Calculated properties

When Sn substituting for Ta in LaTaO4 [Cmc21] (1 in 4) is calculated with PBEsol+SOC, the net spin magnetisation per cell is 0.997 μB, the highest spin moment of any atom is 0.502 μB and the largest single-atom μ_orb (magnitude) is 0.004 μB.
We ran PBEsol on Al substituting for Si (site 4 of 5) in Ti3Si5C8 [Pm] (1 in 10) (remark: doubtful: the moment doesn't fit the electron count, so bands are partly filled on this k-mesh) and found that its net spin magnetisation per cell is 0.805 μB and its highest spin moment of any atom is 0.115 μB.
We ran LDA on a Cd substitutional on In (next to 4 As) in rhombohedral In3Ga4P3As4 [R3m] (1 in 9) (remark: doubtful) and found that its net spin magnetisation per cell is 0.000 μB and its highest spin moment of any atom is 0.000 μB.
We ran SCAN on P substituting for Si (site 2 of 5) in Ti2Si5C7 [R3m] (20% P) (remark: doubtful: the moment doesn't fit the electron count, so bands are partly filled on this k-mesh) and found that its net spin magnetisation per cell is 0.825 μB and its highest spin moment of any atom is 0.474 μB.
When a Ge substitutional on Mo in 2H-molybdenum diselenide (1 in 8) is calculated with rVV10 (remark: doubtful: the moment doesn't fit the electron count, so bands are partly filled on this k-mesh), the net spin magnetisation per cell is 1.269 μB and the highest spin moment of any atom is 0.259 μB.
We ran optPBE-vdW on a Sm substitutional on Gd (9-fold site) in X1-gadolinium oxyorthosilicate (1 in 8) and found that its net spin magnetisation per cell is 54 μB and its highest spin moment of any atom is 6.778 μB.
When a Sn substitutional on Ge in tetragonal Li2VGeO5 [P4/nmm] (1 in 4) is calculated with r²SCAN+rVV10, the net spin magnetisation per cell is 4 μB and the highest spin moment of any atom is 0.774 μB.
We ran r2SCAN on Re substituting for Ti in TiO2-II [Pbcn] (1 in 8) and found that its net spin magnetisation per cell is 3 μB and its highest spin moment of any atom is 1.551 μB.
We ran r²SCAN+D4 on Te substituting for N in Al6C3N2 [R-3m] (1 in 8) (remark: doubtful) and found that its net spin magnetisation per cell is 0.125 μB and its highest spin moment of any atom is 0.004 μB.
When As substituting for Ge in CaMgGe [P4/nmm] (1 in 8) is calculated with PBEsol (remark: doubtful: the moment doesn't fit the electron count, so bands are partly filled on this k-mesh), the net spin magnetisation per cell is 0.624 μB and the highest spin moment of any atom is 0.034 μB.
When a neutral Ca vacancy in monoclinic Ca2VO3 [C2/m] (48-atom cell) is calculated with r²SCAN+D3(BJ)-ATM (remark: doubtful), the net spin magnetisation per cell is 0.103 μB and the highest spin moment of any atom is 2.257 μB.
When a neutral La vacancy in rhombohedral Ba2La2ZnW2O12 [R-3] (38-atom cell) is calculated with r²SCAN+D3(BJ), the net spin magnetisation per cell is 3 μB and the highest spin moment of any atom is 0.758 μB.
When a W substitutional on Ge in pyrochlore indium germanate (1 in 8) is calculated with r2SCAN (remark: doubtful: the moment doesn't fit the electron count, so bands are partly filled on this k-mesh), the net spin magnetisation per cell is 1.222 μB and the highest spin moment of any atom is 0.629 μB.
When a neutral Sb-on-Se antisite in orthorhombic Sb2SeTe2 [Pnma] (40-atom cell) is calculated with PBEsol (remark: doubtful: the moment doesn't fit the electron count, so bands are partly filled on this k-mesh), the net spin magnetisation per cell is 0.749 μB and the highest spin moment of any atom is 0.250 μB.
When a Cl substitutional on O (site 6 of 6) in monoclinic CaLaFeSnO6 [Pc] (1 in 24) is calculated with r²SCAN+rVV10 (remark: not the ground state), the net spin magnetisation per cell is 19 μB and the highest spin moment of any atom is 4.025 μB.
When a Na substitutional on In in thortveitite-type indium disilicate (1 in 6) is calculated with r2SCAN, the net spin magnetisation per cell is 2 μB and the highest spin moment of any atom is 0.298 μB.